Al6 Cu1 Pd5 (space group #10), neutral interstitial O, 24-atom cell; MVS; density of states within about 0.4 eV of the Fermi level 0.244 states/eV per atom
Ga1 Pt6 Ti1 (space group #123), neutral interstitial N, 32-atom cell; HSE06; density of states within about 0.4 eV of the Fermi level 0.365 states/eV per atom